Computed values

WSi2 (tungsten silicide), film with its surfaces parallel to the (001) planes, roughly 12 Å in thickness, outermost Si sites occupied by As / r2SCAN meta-GGA / work function 5.0 eV
MoSSe, Cl at the Se position in a sheet, with 14.3% chlorine / GGA-PBE (remark: doubtful) / work function 3.8 eV
TiSi (titanium monosilicide) (Cmmm, No. 65), (100) face, 3.6 Å thick / GGA-PBEsol / work function 3.8 eV
Pd2GeSi (P4/mmm, No. 123), (110) face, 8.6 Å thick / GGA-PBE / work function 4.5 eV
Al3Ni2Ti (P-3m1, No. 164), (10-10) face, 7.2 Å thick / DFT-LDA / work function 4.3 eV
TaN (tantalum(III) nitride), film with its surfaces parallel to the (11-20) planes, roughly 7 Å in thickness, outermost Ta sites occupied by V / DFT-LDA (remark: doubtful) / work function 4.4 eV
β-strontium disilicide (I41/amd, No. 141), (110) face, 7.8 Å thick / r2SCAN+D4 / work function 3.3 eV
MgSi (P-1, No. 2), (010) face, 5.8 Å thick / RPBE / work function 3.2 eV